DFT results

| Compound | Case | Method | Remark | Result |
|---|---|---|---|---|
| a-Ga-Zn-O (cation ratio Ga:Zn = 5:1) | O atom (bonded to 3 Ga; 2.62 Å from the defect) at an O vacancy with one H 2.0 Å away (charge -1; as H on metal; the missing O was bonded to 3 Ga; the metals nearest to the vacant site are Ga at 1.2 Å, Ga at 1.5 Å, Ga at 2.9 Å, Ga at 3.3 Å and Ga at 3.5 Å) | LAK on r²SCAN geometries | such values missed their lab check; a learned potential made the glass; metals trap two of the electrons; includes a lasting rearrangement of the glass | C_Q(¹⁷O) 4.82 MHz |
| In-Ga-Zn oxide (amorphous, 3:2:1 metal atomic ratio) | O atom (bonded to 1 In, 1 Ga and 1 Zn; to 1 In, 1 Ga and 2 Zn without the defect; 2.78 Å from the defect) at an O vacancy holding one H (charge -1; as H on metal; the missing O was bonded to 1 In, 2 Ga and 1 Zn; nearest metals Ga at 1.8 Å, Ga at 2.2 Å, In at 2.5 Å, Ga at 3.0 Å and Zn at 3.2 Å) | DFT-r2SCAN | such values missed their lab check; a learned potential made the glass; it may ionize in a larger cell; metals trap two of the electrons, and in HSE06 such forms are almost never as stable as charge +1; includes a lasting rearrangement of the glass | C_Q(¹⁷O) 4.15 MHz; asymmetry parameter of the nuclear quadrupole interaction 0.39 |
| amorphous Ga-Zn oxide (Ga:Zn = 2:1) | O atom (bonded to 2 Ga and 1 Zn; 3.43 Å from the defect) at an O vacancy with two H 3.4 and 5.8 Å away (charge +2; as one H on metal and a hydroxyl; the missing O was bonded to 2 Ga and 1 Zn; the metals nearest to the vacant site are Ga at 1.7 Å, Ga at 2.0 Å, Zn at 2.2 Å, Ga at 3.3 Å and Zn at 3.4 Å) | HSE06 on r²SCAN geometries | such values missed their lab check; a learned potential made the glass; includes a lasting rearrangement of the glass | C_Q(¹⁷O) 5.77 MHz |
| a-In-Zn-O (cation ratio In:Zn = 1:2) | O atom (bonded to 2 In and 2 Zn at 1.98 to 2.35 Å), defect-free, quenched sample 3 | r²SCAN with semicore states | such values missed their lab check; a learned potential made the glass | C_Q(¹⁷O) 2.46 MHz |
| a-Ga-Zn-O (cation ratio Ga:Zn = 1:1) | O atom (bonded to 4 Zn; 2.67 Å from the defect) at interstitial H (charge -1; as H on metal; nearest metals Ga at 1.5 Å, Zn at 2.1 Å, Ga at 2.7 Å, Zn at 2.9 Å and Ga at 3.1 Å) | LAK on r²SCAN geometries | such values missed their lab check; a learned potential made the glass; usually not the lowest form at this charge; includes a lasting rearrangement of the glass | C_Q(¹⁷O) 3.21 MHz |
| a-In-Zn-O (cation ratio In:Zn = 2:1) | O atom (neighbours In at 2.06 Å (which has 5 O), In at 2.17 Å (6 O), In at 2.20 Å (5 O), In at 2.27 Å (5 O); 2.39 Å from the defect) at an O vacancy holding one H (charge +1; as H on metal; the missing O was bonded to 4 In; nearest metals In at 1.9 Å, In at 2.1 Å, In at 2.4 Å, In at 2.6 Å and In at 3.3 Å) | HSE06 on r²SCAN geometries | such values missed their lab check; a learned potential made the glass | C_Q(¹⁷O) 2.27 MHz; asymmetry parameter of the nuclear quadrupole interaction 0.10 |
| amorphous In-Zn oxide (In:Zn = 1:5) | O atom (bonded to 4 Zn; 3.11 Å from the defect) at interstitial H (charge -1; as a hydroxyl; nearest metals Zn at 2.5 Å, Zn at 2.5 Å, Zn at 2.6 Å, Zn at 2.7 Å and In at 2.9 Å) | LAK on r²SCAN geometries | such values missed their lab check; a learned potential made the glass; it may ionize in a larger cell; metals trap two of the electrons, and in HSE06 such forms are almost never as stable as charge +1; includes a lasting rearrangement of the glass | C_Q(¹⁷O) 2.67 MHz |
| amorphous In-Ga-Zn oxide (In:Ga:Zn = 2:3:1) | O atom (bonded to 2 In, 1 Ga and 1 Zn; 3.01 Å from the defect) at interstitial H (charge +1; as a hydroxyl; nearest metals Ga at 2.5 Å, In at 2.6 Å, In at 2.8 Å, In at 2.8 Å and In at 3.1 Å) | DFT-r2SCAN | such values missed their lab check; a learned potential made the glass | C_Q(¹⁷O) 2.87 MHz; asymmetry parameter of the nuclear quadrupole interaction 0.32 |